RPBE run on single Mo adatom on Cu(100) with Pd in a quarter of its top layer (remark: the same calculation in r2SCAN+rVV10 missed its lab check on metal adatoms; the added element's arrangement is assumed) finished: atomic adsorption energy with respect to the isolated atom (negative means binding) = -2.263 eV
r²SCAN+rVV10 run on isolated B adatom on Ru(0001) (remark: not checked against measurements) finished: atomic adsorption energy with respect to the isolated atom (negative means binding) = -6.557 eV
DFT (PBEsol) run on a single Cu adatom on Mo(110) with Mg in a quarter of its top layer (remark: the same calculation in r2SCAN+rVV10 missed its lab check on metal adatoms; the added element's arrangement is assumed) finished: atomic adsorption energy with respect to the isolated atom (negative means binding) = -3.912 eV
r²SCAN+rVV10 run on single W adatom on W(110) with 25% of the surface-layer atoms replaced by Bi (remark: this method missed its lab check on metal adatoms; the adatom is metastable, as it's lower once it enters or rearranges the surface; the added element's arrangement is assumed) finished: atomic adsorption energy with respect to the isolated atom (negative means binding) = -5.583 eV